With r2SCAN, we obtain for Ir₃Ti₅ in P4/mmm, no. 123 a real relative permittivity (n² − k²) at 633 nm of 9.7 and an Im(ε) at 633 nm of 30.
With r2SCAN, we obtain for IrRhMg₂ in Fm3̄m, no. 225 an intraband plasma frequency of 7.87 eV, a root mean square (RMS) electron velocity on the Fermi surface of 8.05 ×10⁵ m/s and a bulk resistivity × electron mean free path of 7.07 ×10⁻¹⁶ Ω m².
Calculations on CsZrF5 in P4/mmm with r2SCAN yield a closest Zr–F contact distance of 1.98 Å and a closest Cs–F contact distance of 3.10 Å.
Calculations on SnRbAs in P3m1, no. 156 with r2SCAN+rVV10 shifted to the HSE06 gap yield a computed energy difference ΔE (absorption onset minus band gap) of 0.16 eV, a direct-transition absorption onset at α = 10 × 10⁴ cm⁻¹ of 1.86 eV, a direct absorption coefficient at 589 nm of 15 per μm and an ideal PCE at 0.5 μm absorber thickness (direct transitions only) of 20.3 %.
With r2SCAN, we obtain for Pd₂NiMg₂Sc₅ in P4/mbm, no. 127 a real relative permittivity (n² − k²) at 633 nm of -6.1 and an Im(ε) at 633 nm of 18.
Calculations on Ir₂ScY in P4/mmm, no. 123 with r2SCAN yield an yttrium 4d occupation number per atom of 2.2, an occupied Y 4d band centre relative to EF of -2.88 eV, a scandium 3d occupation number per atom of 1.8, an occupied Sc 3d band centre relative to EF of -2.88 eV, an iridium 5d occupation number per atom of 8.1 and an occupied Ir 5d band centre relative to EF of -2.75 eV.
Calculations on C₁₄H₁₂Br₂O₆Zn in C2/c, no. 15 with r2SCAN+rVV10 yield an electron density-of-states effective mass of 6.2 m_e, an effective density of states in the conduction band at 300 K of 3.8e+20 cm^-3, a CB1–CB2 separation of 0.00 eV, an effective mass of a hole (m*h) of 6.1 m_e, a density of states effective mass of holes of 14 m_e and an effective density of states in the valence band at 300 K of 1.4e+21 cm^-3.
Calculations on SnRhSr in P4/nmm, no. 129 with r2SCAN yield a G of 26.4 GPa, an elastic modulus (E) of 67.7 GPa, a ν of 0.28, a ρ of 6.62 g/cm³, an incompressibility K of 50.7 GPa and a universal anisotropy index A^U of 0.35.
Calculations on Mg5Au4Zn in P4/mmm with r2SCAN yield an Au 5d partial density of states at the Fermi level per eV per Au atom of 0.043 and a Zn 3d partial density of states at the Fermi level per eV per Zn atom of 0.004.
With r2SCAN, we obtain for AlInMo₄C₂ in P6̄m2, no. 187 an unscreened free-carrier plasma energy ħω_p of 4.66 eV, a lowest of the three principal unscreened plasma energies of 1.66 eV, a lowest plasmon energy of 19.25 eV, a solar absorptivity of the opaque material of 45 %, a fraction of daylight transmitted by a 10-nm-thick film of 35 % and a hyperbolic bandwidth of 0.00 eV.
Calculations on BiBa₂TlO₆ in C2/m, no. 12 with r2SCAN yield a thallium 6s occupation number per atom of 0.8, a centroid of the occupied Tl 6s PDOS (E_VBM = 0) of -5.45 eV, a thallium 6p occupation number per atom of 0.7, a centroid of the occupied Tl 6p PDOS (E_VBM = 0) of -2.97 eV, a barium 5p occupation number per atom of 5.9 and a centroid of the occupied Ba 5p PDOS (E_VBM = 0) of -10.46 eV.
Calculations on Rh₂CuSe₄ in C2/m, no. 12 with r2SCAN yield a mean imaginary dielectric constant ε₂ due to interband transitions at wavelengths of 800 to 2500 nm of 23.
With r2SCAN, we obtain for Ga₂ZrMg in P4/mmm, no. 123 a reflectance at 450 nm of 57 %, a reflectance at 550 nm of 54 %, a reflectance at 633 nm of 54 % and a reflectance at 650 nm of 53 %.
With r2SCAN shifted to the HSE06 gap, we obtain for AlSnO(BO3) in Pnma a direct-transition absorption onset at α = 1 × 10⁴ cm⁻¹ of 4.01 eV, a computed energy difference ΔE (absorption onset minus band gap) of 0.35 eV, a direct-transition absorption onset at α = 10 × 10⁴ cm⁻¹ of 4.12 eV, a direct absorption coefficient at 589 nm of 0.00 per μm and an ideal PCE at 0.5 μm absorber thickness (direct transitions only) of 0.1 %.
With HSE06, we obtain for ThAgTlSe₃ in Cmcm, no. 63 a computed Eg of 2.3 eV.
Calculations on CrFe₂Se₄ in Cm, no. 8 with r2SCAN shifted to the HSE06 gap yield a refractive index extrapolated to infinite wavelength of 4.37, an ion-clamped dielectric constant of 19.1, a RI at 589 nm of 3.78, a Δn (long-wavelength limit) of 0.448, a birefringence Δn at 589 nm of 0.227 and a direct-transition absorption onset at α = 1 × 10⁴ cm⁻¹ of 0.90 eV.